orthorhombic CuInTe2 [Pmn21, No. 31] was studied in r2SCAN+rVV10, where its mean energy of the filled tellurium 5s states measured from the Fermi level equals -12.14 eV, its Te 5p orbital occupancy per atom equals 4.5 and its mean energy of the filled tellurium 5p states measured from the Fermi level equals -3.71 eV.

Within r2SCAN+rVV10, orthorhombic BaInSb [Pnma, No. 62] is found to have a mean energy of the filled antimony 5s states measured from the Fermi level of -9.19 eV, a Sb 5p orbital occupancy per atom of 4.3 and a mean energy of the filled antimony 5p states measured from the Fermi level of -2.15 eV.

Within r2SCAN+rVV10, rhombohedral Y8GeAs3Te3 [R-3m, No. 166] is found to have a mean energy of the filled tellurium 5p states measured from the Fermi level of -4.13 eV.

La4As2TeS [Imma] was studied in r2SCAN+rVV10, where its mean energy of the filled sulfur 3p states measured from the Fermi level equals -4.24 eV.

Within r²SCAN, hexagonal Ti4SnC2As [P-6m2, No. 187] is found to have a mean energy of the filled carbon 2p states measured from the Fermi level of -3.50 eV, an As 4s orbital occupancy per atom of 1.6, a mean energy of the filled arsenic 4s states measured from the Fermi level of -11.27 eV, an As 4p orbital occupancy per atom of 3.7 and a mean energy of the filled arsenic 4p states measured from the Fermi level of -3.40 eV.

Within r2SCAN+rVV10, orthorhombic CsEuHgTe3 [Cmcm, No. 63] is found to have a mean energy of the filled mercury 5d states measured from the Fermi level of -6.72 eV, a Te 5s orbital occupancy per atom of 1.8, a mean energy of the filled tellurium 5s states measured from the Fermi level of -10.33 eV, a Te 5p orbital occupancy per atom of 4.7 and a mean energy of the filled tellurium 5p states measured from the Fermi level of -1.45 eV.

Within r²SCAN, Mn3Am2Sb4S12 [C2/m] is found to have a mean energy of the filled antimony 5s states measured from the Fermi level of -8.57 eV, a Sb 5p orbital occupancy per atom of 2.3, a S 3p orbital occupancy per atom of 4.7 and a mean energy of the filled sulfur 3p states measured from the Fermi level of -3.24 eV.

Within r2SCAN+rVV10, CeTe2 [P4/nmm] is found to have a mean energy of the filled tellurium 5p states measured from the Fermi level of -3.06 eV.

tetragonal LaAuSe [P4/nmm, No. 129] was studied in r2SCAN+rVV10, where its mean energy of the filled selenium 4p states measured from the Fermi level equals -3.18 eV.

monoclinic Zr2Nb4C3As3 [C2/c, No. 15] was studied in r²SCAN, where its mean energy of the filled arsenic 4s states measured from the Fermi level equals -11.56 eV, its As 4p orbital occupancy per atom equals 3.6 and its mean energy of the filled arsenic 4p states measured from the Fermi level equals -3.60 eV.

monoclinic La6PtS5 [C2/m, No. 12] was studied in r2SCAN+rVV10, where its mean energy of the filled sulfur 3p states measured from the Fermi level equals -4.46 eV.

Within r2SCAN+rVV10, monoclinic Cs3Rb2US6 [C2/m, No. 12] is found to have a mean energy of the filled uranium 5f states measured from the Fermi level of -0.90 eV, a S 3p orbital occupancy per atom of 4.7 and a mean energy of the filled sulfur 3p states measured from the Fermi level of -1.23 eV.

Within r2SCAN+rVV10, rhombohedral CaLaSeS [R3m, No. 160] is found to have a mean energy of the filled sulfur 3p states measured from the Fermi level of -4.58 eV.

Within r²SCAN, tetragonal EuPd2As2 [I4/mmm, No. 139] is found to have a mean energy of the filled arsenic 4s states measured from the Fermi level of -11.77 eV, an As 4p orbital occupancy per atom of 3.5 and a mean energy of the filled arsenic 4p states measured from the Fermi level of -4.12 eV.

Within r2SCAN+rVV10, orthorhombic FrYbCoSe3 [Cmcm, No. 63] is found to have a mean energy of the filled selenium 4p states measured from the Fermi level of -2.25 eV.

tetragonal AmCdBi2 [I4/mmm, No. 139] was studied in r2SCAN+rVV10, where its mean energy of the filled bismuth 6s states measured from the Fermi level equals -11.13 eV, its Bi 6p orbital occupancy per atom equals 3.4 and its mean energy of the filled bismuth 6p states measured from the Fermi level equals -2.76 eV.